Simulation summary

[DFT-r2SCAN] Ti6MoAl5 (Cmmm): mean atoms-in-molecules (AIM) basin volume for Ti = 12.4 Å³, mean atoms-in-molecules (AIM) basin volume for Mo = 22.6 Å³, mean atoms-in-molecules (AIM) basin volume for Al = 18.9 Å³
[r²SCAN+U] Mg30CrTiO32 (P4/mmm): mean atoms-in-molecules (AIM) basin volume for Mg = 4.5 Å³, mean atoms-in-molecules (AIM) basin volume for Cr = 9.2 Å³, mean atoms-in-molecules (AIM) basin volume for Ti = 9.6 Å³, mean atoms-in-molecules (AIM) basin volume for O = 14.0 Å³
[r²SCAN+U] Na4ZnCr3O8 (R-3m): mean atoms-in-molecules (AIM) basin volume for Na = 7.5 Å³, mean atoms-in-molecules (AIM) basin volume for Zn = 8.6 Å³, mean atoms-in-molecules (AIM) basin volume for Cr = 7.6 Å³, mean atoms-in-molecules (AIM) basin volume for O = 12.8 Å³
[DFT-r2SCAN] Ca6PdAg3 (P2_1/m): mean atoms-in-molecules (AIM) basin volume for Ca = 18.5 Å³, mean atoms-in-molecules (AIM) basin volume for Pd = 42.3 Å³, mean atoms-in-molecules (AIM) basin volume for Ag = 47.5 Å³
[DFT-r2SCAN] Ca2Zn4InGa3 (P-4m2): mean atoms-in-molecules (AIM) basin volume for Ca = 14.7 Å³, mean atoms-in-molecules (AIM) basin volume for Zn = 19.2 Å³, mean atoms-in-molecules (AIM) basin volume for In = 24.0 Å³, mean atoms-in-molecules (AIM) basin volume for Ga = 22.1 Å³
[r²SCAN+rVV10] C19H18N2O (Cc): mean atoms-in-molecules (AIM) basin volume for C = 10.5 Å³, mean atoms-in-molecules (AIM) basin volume for H = 6.1 Å³, mean atoms-in-molecules (AIM) basin volume for O = 16.5 Å³, mean atoms-in-molecules (AIM) basin volume for N = 12.9 Å³
[DFT-r2SCAN] CaRhSi4 (C2/m): mean atoms-in-molecules (AIM) basin volume for Ca = 13.2 Å³, mean atoms-in-molecules (AIM) basin volume for Rh = 22.7 Å³, mean atoms-in-molecules (AIM) basin volume for Si = 17.7 Å³
[DFT-r2SCAN] YIrIn4Ga (P4/mmm): mean atoms-in-molecules (AIM) basin volume for Y = 16.5 Å³, mean atoms-in-molecules (AIM) basin volume for Ir = 24.3 Å³, mean atoms-in-molecules (AIM) basin volume for In = 22.4 Å³, mean atoms-in-molecules (AIM) basin volume for Ga = 23.9 Å³
[DFT-r2SCAN] Zr7Bi (Fm-3m): mean atoms-in-molecules (AIM) basin volume for Zr = 21.9 Å³, mean atoms-in-molecules (AIM) basin volume for Bi = 31.2 Å³
[DFT-r2SCAN] Er5Si4 (P2_1/c): mean atoms-in-molecules (AIM) basin volume for Er = 17.2 Å³, mean atoms-in-molecules (AIM) basin volume for Si = 29.0 Å³
[DFT-r2SCAN] LaTiF7 (P2_1/c): mean atoms-in-molecules (AIM) basin volume for La = 17.8 Å³, mean atoms-in-molecules (AIM) basin volume for Ti = 6.5 Å³, mean atoms-in-molecules (AIM) basin volume for F = 15.5 Å³
[DFT-r2SCAN] DyCuCd (P-62m): mean atoms-in-molecules (AIM) basin volume for Dy = 18.0 Å³, mean atoms-in-molecules (AIM) basin volume for Cu = 20.0 Å³, mean atoms-in-molecules (AIM) basin volume for Cd = 23.3 Å³
[DFT-r2SCAN] Zr4PdN2 (Cmcm): mean atoms-in-molecules (AIM) basin volume for Zr = 14.5 Å³, mean atoms-in-molecules (AIM) basin volume for Pd = 25.9 Å³, mean atoms-in-molecules (AIM) basin volume for N = 13.2 Å³
[DFT-r2SCAN] Cs4EuMg3F12 (R-3m): mean atoms-in-molecules (AIM) basin volume for Cs = 33.3 Å³, mean atoms-in-molecules (AIM) basin volume for Eu = 18.4 Å³, mean atoms-in-molecules (AIM) basin volume for Mg = 4.5 Å³, mean atoms-in-molecules (AIM) basin volume for F = 15.6 Å³
[r²SCAN+rVV10] potassium trithiostannate (K2SnS3) (P-1): mean atoms-in-molecules (AIM) basin volume for K = 22.0 Å³, mean atoms-in-molecules (AIM) basin volume for Sn = 18.8 Å³, mean atoms-in-molecules (AIM) basin volume for S = 37.5 Å³
[DFT-r2SCAN] MgZn2Al (P4/mmm): mean atoms-in-molecules (AIM) basin volume for Mg = 5.8 Å³, mean atoms-in-molecules (AIM) basin volume for Zn = 20.4 Å³, mean atoms-in-molecules (AIM) basin volume for Al = 18.3 Å³
[r²SCAN+rVV10] Pt2IrTe6 (C2/m): mean atoms-in-molecules (AIM) basin volume for Pt = 20.5 Å³, mean atoms-in-molecules (AIM) basin volume for Ir = 20.1 Å³, mean atoms-in-molecules (AIM) basin volume for Te = 30.0 Å³
[DFT-r2SCAN] Ce2ThSi6 (P6/mmm): mean atoms-in-molecules (AIM) basin volume for Ce = 20.6 Å³, mean atoms-in-molecules (AIM) basin volume for Th = 22.7 Å³, mean atoms-in-molecules (AIM) basin volume for Si = 19.6 Å³
[r²SCAN+U] BaCoV2O8 (P-3): mean atoms-in-molecules (AIM) basin volume for Ba = 23.6 Å³, mean atoms-in-molecules (AIM) basin volume for Co = 6.5 Å³, mean atoms-in-molecules (AIM) basin volume for V = 7.6 Å³, mean atoms-in-molecules (AIM) basin volume for O = 14.7 Å³
[r²SCAN+rVV10] Sn2GeBr6 (P-3m1): mean atoms-in-molecules (AIM) basin volume for Sn = 23.0 Å³, mean atoms-in-molecules (AIM) basin volume for Ge = 18.5 Å³, mean atoms-in-molecules (AIM) basin volume for Br = 37.3 Å³
[DFT-r2SCAN] Sr3Ni4Si4 (Immm): mean atoms-in-molecules (AIM) basin volume for Sr = 17.7 Å³, mean atoms-in-molecules (AIM) basin volume for Ni = 17.7 Å³, mean atoms-in-molecules (AIM) basin volume for Si = 20.8 Å³
[r²SCAN+rVV10] C14H6F8Si (C2/c): mean atoms-in-molecules (AIM) basin volume for Si = 4.7 Å³, mean atoms-in-molecules (AIM) basin volume for C = 9.8 Å³, mean atoms-in-molecules (AIM) basin volume for H = 6.8 Å³, mean atoms-in-molecules (AIM) basin volume for F = 15.4 Å³
[r²SCAN+rVV10] C10H10N4O8U (P-1): mean atoms-in-molecules (AIM) basin volume for U = 15.1 Å³, mean atoms-in-molecules (AIM) basin volume for C = 8.4 Å³, mean atoms-in-molecules (AIM) basin volume for O = 17.1 Å³, mean atoms-in-molecules (AIM) basin volume for N = 14.9 Å³, mean atoms-in-molecules (AIM) basin volume for H = 4.0 Å³
[r²SCAN+U] Sr2CuFeO6 (P4/mmm): mean atoms-in-molecules (AIM) basin volume for Sr = 15.0 Å³, mean atoms-in-molecules (AIM) basin volume for Cu = 7.1 Å³, mean atoms-in-molecules (AIM) basin volume for Fe = 6.5 Å³, mean atoms-in-molecules (AIM) basin volume for O = 11.6 Å³